Simulation summary

[r²SCAN+rVV10] bare tungsten(110), reaction HfCp(NMe2)3 → C11H22HfN3* + H* (by C-H scission; HfCp(NMe2)3 = (cyclopentadienyl)tris(dimethylamido)hafnium) at a full inhibitor layer of acetic acid (bound by AcOH → C2H3O2* + ½ H2; 7.4 per nm²), less one molecule per cell,, A = 1.48 nm² per cell: reacting C-H distance at the transition state = 1.93 Å, reacting H-W distance at the transition state = 1.93 Å, reacting C-W distance at the transition state = 3.75 Å
[PBEsol] hydroxylated m-HfO₂(1̄11) with 2.3 terminal and 2.3 bridging OH groups per nm², band of the O-C stretch of C bonded to Mo and O (the lower in wavenumber of 2 such; one mode per cell) at the reacting site after the step Mo(CO)6 → Mo(CO)5* + CO, in-plane cell area of 1.3 nm² (remark: not checked against measurements; the product may have lower forms; rough, from few k-points): infrared intensity (per cell, summed over both in-plane directions) = 2600 km/mol
[optB88-vdW//rev-vdW-DF2] SiH3OC(CF3)(CHC(CF3)(O)) adsorbed on Rh(211) (remark: the same calculation in rev-vdW-DF2 missed its lab check; some starts fell apart, so it may be short-lived): adsorption energy (negative if bound) = -2.52 eV, formation energy (against H2O(g), CH4(g), SiH4(g), HF(g) and H2(g)) = 6.70 eV
[PBEsol] α-cristobalite SiO2(101) with 4.9 single silanols per nm², band of the Hf-Cl stretch of Cl bonded to Hf (one mode per cell) at the reacting site after the step O-HfCl3* + H2O → O-HfCl2(OH)* + HCl (earlier: HfCl4 binds at O-H and loses Cl as HCl), 1.6 nm² cell (remark: not checked against measurements; the product may have lower forms; less sure, as it couples to atoms that were held; rough, from few k-points): infrared intensity (per cell, summed over both in-plane directions) = 15 km/mol
[r²SCAN+rVV10] a rearranged form of amorphous Si3N4 with NH2 and NH, after replacing 2.6 NH2 per nm² by Br, 1.16 nm² cell (remark: one patch of a glass that a learned potential made): mean Bader charge before the modification (surface Si bonded to 1 Br of the added atoms) = 3.19 e, mean Bader charge after the modification (surface Si bonded to 1 Br of the added atoms) = 3.08 e, mean length of the intact back bonds to N before the modification (surface Si bonded to 1 Br of the added atoms) = 1.768 Å, mean length of the intact back bonds to N after the modification (surface Si bonded to 1 Br of the added atoms) = 1.757 Å
[r²SCAN-D4//ωB97X-D3(BJ)] gas-phase reaction Mo(MeCp)(CO)2(NO) + Si(NH2)4 → Mo(NH2)(CO)2(NO) + Si(NH2)3(cyclo[C(CH3)CHCHCHCH]), second reactant: a molecular model of an amino group; surface modeled: silicon nitride (remark: not checked against measurements): reaction enthalpy at 298 K = 257.8 kJ/mol
[r²SCAN with a full core hole] InGaZnO₄ in a low-density amorphous state at 4.75 g/cm³, O atom (neighbours Ga at 1.89 Å (which has 4 O), Ga at 1.90 Å (4 O), In at 2.15 Å (5 O)), quenched, defect-free, sample ID 2, 1 eV broadening applied, energy calibrant: measured ZnO peak (remark: not checked against measurements; a learned potential made the glass): peak cross-section of the O K-edge absorption (1st of 3 peaks) = 1.18 Mb, peak cross-section of the O K-edge absorption (2nd of 3 peaks) = 0.99 Mb, peak cross-section of the O K-edge absorption (3rd of 3 peaks) = 0.77 Mb
[PBEsol at r²SCAN's lattice] 4H-SiC (space group P63mc), Ti on Si's site next to interstitial C, 4H polytype, charge +2, Cs symmetry: bond length C-C (at the defect) = 1.288 Å